| Compound | Space group | Method | Remark | Atomic volume [Å³ per atom] |
|---|---|---|---|---|
| gallium antimonide | R-3m | GGA-PBEsol | doubtful: the k-mesh, or the interpolation on it, may be too coarse | 22.9 |
| Hg3Se2Te | P3m1 | Stillinger-Weber (force field) | - | 29.9 |
| zirconium tantalum tungsten carbide (ZrTaWC3) | P-3m1 | GGA-PBEsol | - | 11.2 |
| SnGeSb2Te5 | R3m | rev-vdW-DF2 | - | 32.0 |